SnBi4Po7 (space group No. 164) was studied in rev-vdW-DF2, where its formation energy per atom equals -0.14 eV per atom. LuAgS2 (space group P3m1) was studied in HSE06, where its formation energy per atom equals -1.48 eV per atom. NaLu2AgO4 (space group No. 164) was studied in r2SCAN+rVV10, where its formation energy per atom equals -2.79 eV per atom. Within r2SCAN+rVV10, Cs2InGaTeS3 (space group No. 8) is found to have a formation energy per atom of -1.11 eV per atom. TlSr2NbO6 (space group P21/c) was studied in r2SCAN, where its formation energy per atom equals -2.61 eV per atom. Within r2SCAN, Hf2Ga (space group No. 194) is found to have a formation energy per atom of -0.37 eV per atom. Within r2SCAN, NiIrAs2Se2 (space group No. 7) is found to have a formation energy per atom of -0.44 eV per atom. Within r2SCAN, Co7NiSi16 (space group No. 225) is found to have a formation energy per atom of -0.41 eV per atom. Within r2SCAN, TiTa4C5 (space group No. 166) is found to have a formation energy per atom of -0.77 eV per atom. Ta2O5 (space group No. 59) was studied in r2SCAN, where its formation energy per atom equals -3.08 eV per atom. In the lab, Ta2O5 (phase not stated) shows a formation enthalpy of -2100 kJ/mol (298 K). Sr4SiTeSe (space group No. 24) was studied in r2SCAN+rVV10, where its formation energy per atom equals -1.40 eV per atom. Within r2SCAN, V2TeO7 (space group P213) is found to have a formation energy per atom of -2.01 eV per atom.